DFT results

NpBi2Na3Se6 in C2/m, #12 by r2SCAN+rVV10 -> effective mass of electrons 0.68 m_0
NpPtCs2O6 in I4/mmm, #139 by r2SCAN meta-GGA -> calculated electronic band gap 0.34 eV